First-principles data

Calculations on BO2SeY (Cmc21, #36) (-1.2% uniaxial strain along [010]) with GGA-PBEsol yield a strain energy per atom of 0.643 meV atom⁻¹ and a uniaxial stress (tension positive) of -0.747 GPa. With r²SCAN, we obtain for AgCdCuSiTe4 (I-4, #82) (+1.6% biaxial strain in the (001) plane, other dimensions held) a strain energy per atom of 4.803 meV atom⁻¹ and an average in-plane normal stress (+ tensile, − compressive) of 1.603 GPa. Calculations on AsBaHfO8P (Cm, #8) (+0.8% biaxial strain in the (100) plane) with PET-OMat-S (machine-learned potential) yield a strain energy per atom of 0.853 meV atom⁻¹ and an average in-plane normal stress (+ tensile, − compressive) of 1.075 GPa. Calculations on Cu2CrSiSe4 (Pmn21) (+2.4% biaxial strain in the (100) plane) with PET-OMat-S (machine-learned potential) yield a strain energy per atom of 6.682 meV atom⁻¹ and an average in-plane normal stress (+ tensile, − compressive) of 1.970 GPa. With GGA-PBEsol, we obtain for CaNaAuGeS4 (C2) (-4.5% biaxial strain in the (010) plane, other dimensions held) (remark: doubtful: two programs disagree under PBEsol) a strain energy per atom of 33.32 meV atom⁻¹. Calculations on PbPd2Sc2 (P4/mbm, #127) (+1.5% biaxial strain in the (110) plane) with HSE (remark: doubtful) yield a strain energy per atom of 4.065 meV atom⁻¹. Calculations on Ge4TiV (F222, #22) (+2.4% biaxial strain in the (001) plane) with SevenNet-l3i5 (machine-learned potential) yield a strain energy per atom of 10.24 meV atom⁻¹ and an average in-plane normal stress (+ tensile, − compressive) of 4.126 GPa. Calculations on Ba3SSe2 (P-3m1, #164) (+2% biaxial strain in the (11-20) plane) with DFT-LDA yield a strain energy per atom of 6.363 meV atom⁻¹ and an average in-plane normal stress (+ tensile, − compressive) of 1.596 GPa. With PET-MAD-S 1.6 (machine-learned potential), we obtain for barium ruthenium trioxide (P63mc, #186) (+3% biaxial strain in the (10-10) plane, other dimensions held) a strain energy per atom of 18.80 meV atom⁻¹ and an average in-plane normal stress (+ tensile, − compressive) of 6.833 GPa. Calculations on zirconium monosulfide (P4/nmm, #129) (+1% uniaxial strain along [100]) with MACE-MPA-0 (machine-learned potential) yield a strain energy per atom of 0.736 meV atom⁻¹ and a uniaxial stress (tension positive) of 1.304 GPa. Calculations on Mo5Ta2 (R-3m, #166) (+2% biaxial strain in the (10-10) plane) with EAM (force field) yield a strain energy per atom of 15.50 meV atom⁻¹ and an average in-plane normal stress (+ tensile, − compressive) of 7.526 GPa. Calculations on CrIr3 (P63/mmc) (+2.25% uniaxial strain along [0001], other dimensions held) with SevenNet-l3i5 (machine-learned potential) yield a strain energy per atom of 10.13 meV atom⁻¹ and a uniaxial stress (tension positive) of 10.21 GPa. With r²SCAN, we obtain for CSi5 (R32, #155) (+1% biaxial strain in the (0001) plane) a strain energy per atom of 3.109 meV atom⁻¹ and an average in-plane normal stress (+ tensile, − compressive) of 3.037 GPa. With GFN1-xTB (tight binding), we obtain for TaW7 (C2/m, #12) (+0.8% uniaxial strain along [100]) a strain energy per atom of 1.638 meV atom⁻¹ and a uniaxial stress (tension positive) of 3.901 GPa. Calculations on Hf2S5SnTe (P3m1, #156) (+4.5% biaxial strain in the (0001) plane, other dimensions held) with r2SCAN+D3(BJ) yield a strain energy per atom of 43.19 meV atom⁻¹ and an average in-plane normal stress (+ tensile, − compressive) of 5.995 GPa. Calculations on cadmium germanium diphosphide chalcopyrite (+4.5% biaxial strain in the (001) plane, other dimensions held) with GGA-PBEsol yield a strain energy per atom of 41.33 meV atom⁻¹ and an average in-plane normal stress (+ tensile, − compressive) of 6.090 GPa. Calculations on Cd4Pb6S5Se4Te (Pm, #6) (-1.5% uniaxial strain along [100]) with GGA-PBEsol yield a strain energy per atom of 1.104 meV atom⁻¹ and a uniaxial stress (tension positive) of -0.891 GPa. With PET-MAD-S 1.6 (machine-learned potential), we obtain for Ge4Pd3Ru (Pm, #6) (+2% biaxial strain in the (001) plane) a strain energy per atom of 6.710 meV atom⁻¹ and an average in-plane normal stress (+ tensile, − compressive) of 3.284 GPa. Calculations on Al3Ga5Se5Te3 (P3m1, #156) (+3.6% shear strain between [11-20] and [1-100]) with MACE-MPA-0+D3(BJ) (machine-learned potential) yield a strain energy per atom of 2.705 meV atom⁻¹ and a τ_shear of 0.901 GPa. Calculations on AuO2Y (P63/mmc, #194) (-3% uniaxial strain along [11-20]) with PET-OMAD-S+D3(BJ) (machine-learned potential) yield a strain energy per atom of 6.988 meV atom⁻¹ and a uniaxial stress (tension positive) of -4.509 GPa. Calculations on Fe5Ga2Si (I4/mmm, #139) (+1.5% biaxial strain in the (001) plane) with SevenNet-0 (machine-learned potential) yield a strain energy per atom of 2.110 meV atom⁻¹ and an average in-plane normal stress (+ tensile, − compressive) of 2.035 GPa. Calculations on Pd2Ta3 (I4/mmm, #139) (-1.5% biaxial strain in the (100) plane) with PET-OMAD-S (machine-learned potential) yield a strain energy per atom of 3.056 meV atom⁻¹ and an average in-plane normal stress (+ tensile, − compressive) of -1.983 GPa. With HSE, we obtain for C4CoFeMn2 (I-4, #82) (-3.6% uniaxial strain along [001]) (remark: doubtful) a strain energy per atom of 4.420 meV atom⁻¹ and a uniaxial stress (tension positive) of -3.785 GPa. With MACE-MPA-0 (machine-learned potential), we obtain for CrPdPtRh (P4mm, #99) (-3% biaxial strain in the (100) plane) a strain energy per atom of 36.71 meV atom⁻¹ and an average in-plane normal stress (+ tensile, − compressive) of -13.78 GPa.